CdZnNCl(11-20) surface [R3m, #160], 6.9 Å thin film / PBEsol / surface energy 0.37 J/m2
ordered Hf₀.₅Zr₀.₅Si(010) surface [Pmc2₁, #26], 15.9 Å thin film / PBE / surface energy 2.27 J/m2
rutile titania(101) surface [P4₂/mnm, #136], 7.5 Å thin film / PET-MAD-S 1.6 (machine-learned potential) / surface energy 1.39 J/m2; vs experimental value: TiO2 (rutile, P42/mnm): mean surface energy = 2.2 J/m² (surface enthalpy)
Hf2VRh [P4/mmm], (110) surface, 6.8 Å film / PBE (remark: doubtful: it includes the strain energy of another functional's geometry) / surface energy 2.10 J/m2
CaAgNiP₂(100) surface [I-4m2, #119], 6.1 Å thin film / PBE (remark: doubtful: it includes the strain energy of another functional's geometry) / surface energy 0.94 J/m2
aluminum antimonide(110) surface, 17.4 Å thin film / PBE+D4 (remark: doubtful: it includes the strain energy of another functional's geometry) / surface energy 0.76 J/m2
BiNbTe₄(100) surface [Pmn2₁, #31], 3.8 Å thin film / PET-OMAD-S (machine-learned potential) / surface energy 0.26 J/m2
Cr₂NCl(11-20) surface [P3m1, #156], 9.4 Å thin film / PBEsol (remark: doubtful) / surface energy 1.00 J/m2
Sr₄PdPb(100) surface [Pmn2₁, #31], 5.3 Å thin film / r2SCAN (remark: doubtful: it includes the strain energy of another functional's geometry) / surface energy 0.35 J/m2
Sn₂Ge₃SeTe₄(010) surface [Cm, #8], 6.3 Å thin film / r2SCAN (remark: doubtful: it includes the strain energy of another functional's geometry) / surface energy 0.32 J/m2
VWMoSi6 [Fmm2], (100) surface, 9.1 Å film / SevenNet-l3i5 (machine-learned potential) / surface energy 1.58 J/m2
barium zinc fluoride(010) surface [Cmc2₁, #36], 7.3 Å thin film / r2SCAN / surface energy 0.33 J/m2